{"compound": "Cd₆TeSSe₄", "space_group": "Cm, no. 8", "method": "revPBE", "remark": "doubtful: it includes the strain energy of another functional's geometry", "enthalpy of mixing ΔH_mix from the Cm end members Cd₃SSe₂ and Cd₃TeSe₂ [meV/atom]": 1.740}